Calculated properties

crystal	symmetry	method	result
Si2GeSn	Ama2	r²SCAN	polycrystalline shear modulus in the Voigt-Reuss-Hill approximation 42.57 GPa; E_VRH 105.8 GPa; VRH Poisson's ratio 0.242; empirical-model Hv 6.429 GPa; longitudinal sound velocity v_l (polycrystalline) 5.426 km/s; transverse elastic wave velocity in the polycrystal 3.164 km/s
MgCdZn2Te4	Pm	PBEsol	polycrystalline shear modulus in the Voigt-Reuss-Hill approximation 16.50 GPa; E_VRH 43.88 GPa; VRH Poisson's ratio 0.330
In6Ga2PtO8	Fm-3m	HISS+SOC	polycrystalline shear modulus in the Voigt-Reuss-Hill approximation 67.10 GPa; E_VRH 176.4 GPa; C11 291.2 GPa; C12 92.36 GPa; C44 51.32 GPa; VRH Poisson's ratio 0.315
Sc2Pd3Sn2	R3m	PET-OMat-S (machine-learned potential)	polycrystalline shear modulus in the Voigt-Reuss-Hill approximation 20.20 GPa; E_VRH 56.86 GPa; C11 148.9 GPa; C12 98.15 GPa; C13 68.76 GPa; C33 151.9 GPa
In3Al2N4As	R3m	PET-MAD-S 1.6 (machine-learned potential)	polycrystalline shear modulus in the Voigt-Reuss-Hill approximation 47.27 GPa; E_VRH 126.0 GPa; C11 190.5 GPa; C12 89.82 GPa; C13 80.55 GPa; C33 254.1 GPa
Sr3HfAl2O9	P-3m1	MACE-MPA-0 (machine-learned potential)	polycrystalline shear modulus in the Voigt-Reuss-Hill approximation 69.03 GPa; E_VRH 180.1 GPa; C11 246.0 GPa; C12 107.9 GPa; C13 109.6 GPa; C33 234.9 GPa
LaAu3	P63/mmc	PET-OMat-S (machine-learned potential)	polycrystalline shear modulus in the Voigt-Reuss-Hill approximation 20.12 GPa; E_VRH 55.77 GPa; C11 89.70 GPa; C12 68.03 GPa; C13 75.17 GPa; C33 143.4 GPa
MgHgGa2Al2S6Se2	P1	PET-OMat-S (machine-learned potential)	polycrystalline shear modulus in the Voigt-Reuss-Hill approximation 21.32 GPa; E_VRH 53.58 GPa; maximum zone-centre vibrational frequency of the computational cell 439.6 cm-1; energy of mixing ΔE_mix (reference states: HgGaAlS3Se and MgGaAlS3Se, both in space group P1) 0.082 meV/atom; VRH Poisson's ratio 0.257; longitudinal sound velocity v_l (polycrystalline) 4.140 km/s
Ge4Te3Se	Pm-3m	rev-vdW-DF2	polycrystalline shear modulus in the Voigt-Reuss-Hill approximation 42.93 GPa; E_VRH 101.1 GPa; maximum zone-centre vibrational frequency of the computational cell 92.71 cm-1; VRH Poisson's ratio 0.177; longitudinal sound velocity v_l (polycrystalline) 4.250 km/s; transverse elastic wave velocity in the polycrystal 2.662 km/s
CaSc4Ni5	P4/mmm	MACE-MPA-0 (machine-learned potential)	polycrystalline shear modulus in the Voigt-Reuss-Hill approximation 40.67 GPa; E_VRH 106.4 GPa; C11 155.2 GPa; C12 58.71 GPa; C13 58.85 GPa; C33 168.8 GPa
ZrNbCN	P4mm	SevenNet-l3i5 (machine-learned potential)	polycrystalline shear modulus in the Voigt-Reuss-Hill approximation 133.1 GPa; E_VRH 339.2 GPa; C11 428.0 GPa; C12 223.6 GPa; C13 113.5 GPa; C33 500.1 GPa
Zr2VFe3	P63/mmc	MACE-MPA-0 (machine-learned potential)	polycrystalline shear modulus in the Voigt-Reuss-Hill approximation 44.94 GPa; E_VRH 122.8 GPa; C11 257.6 GPa; C12 107.5 GPa; C13 100.9 GPa; C33 239.4 GPa
Al6B2N2AsP5	P1	PET-OMat-S (machine-learned potential)	polycrystalline shear modulus in the Voigt-Reuss-Hill approximation 58.26 GPa; E_VRH 146.1 GPa; maximum zone-centre vibrational frequency of the computational cell 728.9 cm-1; energy of mixing ΔE_mix (reference states: Al3BNP3 and Al3BNAs3, both in space group Cm) -19.73 meV/atom; VRH Poisson's ratio 0.254; longitudinal sound velocity v_l (polycrystalline) 7.872 km/s
KPtF6	R-3m	SevenNet-l3i5 (machine-learned potential)	polycrystalline shear modulus in the Voigt-Reuss-Hill approximation 7.60 GPa; E_VRH 19.94 GPa; C11 29.32 GPa; C12 15.64 GPa; C13 8.43 GPa; C33 34.73 GPa
Cd2SnGePSb3	P1	PBEsol	polycrystalline shear modulus in the Voigt-Reuss-Hill approximation 21.46 GPa; E_VRH 56.22 GPa; maximum zone-centre vibrational frequency of the computational cell 321.7 cm-1; energy of mixing ΔE_mix (reference states: Cd2Sn2PSb3 and Cd2Ge2PSb3, both in space group C2) 2.991 meV/atom; VRH Poisson's ratio 0.310; longitudinal sound velocity v_l (polycrystalline) 3.731 km/s
CaScSe2	R-3m	PET-MAD-S 1.6 (machine-learned potential)	polycrystalline shear modulus in the Voigt-Reuss-Hill approximation 39.37 GPa; E_VRH 98.71 GPa; C11 116.4 GPa; C12 33.44 GPa; C13 49.89 GPa; C33 101.5 GPa